Computed values

1. zinc-blende GaAs, (Si_Ga–As_Ga) defect complex, charge +1, Cs symmetry, local vibrational mode: the highest of 3, mainly a stretch of As-Si: DFT-r2SCAN (remark: the cell may be too small) fraction of the mode's kinetic energy localized on the defect's Si atom 0.81, fraction of the mode's kinetic energy on one As atom 2.34 Å from the defect Si atom 0.13, fraction of the mode's kinetic energy on one As atom 2.37 Å from the defect Si atom 0.03, angle between ⟨111⟩ and the displacement of the defect Si atom 9 deg
2. o-HfO₂ (space group Pca2₁), (Ti_Hf–N_O) defect complex, charge +1, at a 3-fold site of O, C1 symmetry, local vibrational mode: the only one, mainly a stretch of O-N: DFT-r2SCAN (remark: may lie within the host's longitudinal optical band) fraction of the mode's kinetic energy localized on the defect's N atom 0.51, fraction of the mode's kinetic energy on one O atom 1.51 Å from the defect N atom 0.35
3. hexagonal La₂O₃ (space group P3̄m1), (Hᵢ–Hᵢ) defect complex, charge 0, C2h symmetry, local vibrational mode: the highest of 4, mainly a stretch of H-H: DFT-r2SCAN fractional contribution of one of the defect's two hydrogen atoms to the kinetic energy of the mode 0.50, mode kinetic energy fraction on the second of the defect's two H atoms 0.50, angle between the c axis and the displacement of the other of the two H atoms in the defect 76 deg
4. α-GaN, Beᵢ, charge +2, C3v symmetry, local vibrational mode: the 2nd highest of 3, in a phonon gap: DFT-r2SCAN fraction of the mode's kinetic energy localized on the defect's Be atom 0.46, highest single-atom kinetic energy fraction of the mode among 3 N neighbors at 1.68 Å from the defect Be atom 0.10, mode kinetic energy fraction on N at 1.68 Å from the defect Be atom (2nd highest value among 3 such neighbors) 0.10, fractional contribution to the mode's kinetic energy from the 3rd largest contributor of 3 nitrogen atoms 1.68 Å from the defect's beryllium 0.09, higher of the kinetic energy distribution (KED) fractions for the 2 gallium atoms 2.26 Å from the defect's beryllium 0.04, kinetic energy fraction of the mode localized on the smaller contributor of the 2 Ga neighbors at 2.26 Å from the defect Be 0.04
5. cubic InP (space group F4̄3m), (O_P–Mg_In) defect complex, charge 0, C3v symmetry, local vibrational mode: the 4th highest of 4, 2-fold degenerate, in a phonon gap: DFT-r2SCAN fraction of the mode's kinetic energy localized on the defect's Mg atom 0.39, fraction of the mode's kinetic energy localized on the defect's O atom 0.11, squared amplitude of the normalized mass-weighted eigenvector on a P atom 2.60 Å from the defect Mg, largest of 3 such values 0.04, squared amplitude of the normalized mass-weighted eigenvector on a P atom 2.60 Å from the defect Mg, 2nd largest of 3 such values 0.04, 3rd highest kinetic energy distribution (KED) fraction among the 3 phosphorus atoms 2.60 Å from the defect's magnesium 0.04, normalised kinetic energy distribution (KED) weight of the In atom contributing more to the mode out of 2 nearby 0.03